barium magnesium fluoride (space group C2/c); diffusion Monte Carlo on cohesion (with LDA's fixed nodes, against r2SCAN); cohesive energy correction ΔE_coh from diffusion quantum Monte Carlo -0.07 eV atom⁻¹
Mg1 O4 Zn3 (space group Cm); diffusion Monte Carlo on cohesion (with LDA's fixed nodes, against r2SCAN); cohesive energy correction ΔE_coh from diffusion quantum Monte Carlo 0.08 eV atom⁻¹
magnesia; diffusion Monte Carlo on cohesion (with LDA's fixed nodes, against r2SCAN); cohesive energy correction ΔE_coh from diffusion quantum Monte Carlo -0.12 eV atom⁻¹
B2 Ca1 Li4 O6 (space group Pnnm); diffusion Monte Carlo on cohesion (with LDA's fixed nodes, against r2SCAN); cohesive energy correction ΔE_coh from diffusion quantum Monte Carlo -0.01 eV atom⁻¹
wurtzite beryllia; diffusion Monte Carlo on cohesion (with LDA's fixed nodes, against r2SCAN); cohesive energy correction ΔE_coh from diffusion quantum Monte Carlo -0.20 eV atom⁻¹
Sr5B4TeO14 (space group P4/mnc); diffusion Monte Carlo on cohesion (with LDA's fixed nodes, against r2SCAN); cohesive energy correction ΔE_coh from diffusion quantum Monte Carlo -0.06 eV atom⁻¹
tribarium silicate (space group I4/mcm); diffusion Monte Carlo on cohesion (with LDA's fixed nodes, against r2SCAN); cohesive energy correction ΔE_coh from diffusion quantum Monte Carlo -0.07 eV atom⁻¹
SiAs (space group R3m); diffusion Monte Carlo on cohesion (with LDA's fixed nodes, against r2SCAN); cohesive energy correction ΔE_coh from diffusion quantum Monte Carlo -0.04 eV atom⁻¹
magnesium nitride chloride (space group R3̄m); diffusion Monte Carlo on cohesion (with LDA's fixed nodes, against r2SCAN); cohesive energy correction ΔE_coh from diffusion quantum Monte Carlo -0.09 eV atom⁻¹
chalcopyrite MgSiP2 (space group I-42d); diffusion Monte Carlo on cohesion (with LDA's fixed nodes, against r2SCAN+rVV10); cohesive energy correction ΔE_coh from diffusion quantum Monte Carlo -0.19 eV atom⁻¹
LiSr4B3N6 (space group Im-3m); diffusion Monte Carlo on cohesion (with LDA's fixed nodes, against r2SCAN); cohesive energy correction ΔE_coh from diffusion quantum Monte Carlo -0.08 eV atom⁻¹
Na6OTe2 (space group Fm-3m); diffusion Monte Carlo on cohesion (with LDA's fixed nodes, against r2SCAN+rVV10); cohesive energy correction ΔE_coh from diffusion quantum Monte Carlo -0.03 eV atom⁻¹
AlSbO3 (space group R-3); diffusion Monte Carlo on cohesion (with LDA's fixed nodes, against r2SCAN); cohesive energy correction ΔE_coh from diffusion quantum Monte Carlo 0.00 eV atom⁻¹
Ca1 O3 Sr2 (space group Fddd); diffusion Monte Carlo on cohesion (with LDA's fixed nodes, against r2SCAN); cohesive energy correction ΔE_coh from diffusion quantum Monte Carlo -0.11 eV atom⁻¹
Na3As-type lithium phosphide; diffusion Monte Carlo on cohesion (with LDA's fixed nodes, against r2SCAN); cohesive energy correction ΔE_coh from diffusion quantum Monte Carlo 0.01 eV atom⁻¹
lithium hexafluorophosphate (space group R3̄); diffusion Monte Carlo on cohesion (with LDA's fixed nodes, against r2SCAN+rVV10); cohesive energy correction ΔE_coh from diffusion quantum Monte Carlo -0.01 eV atom⁻¹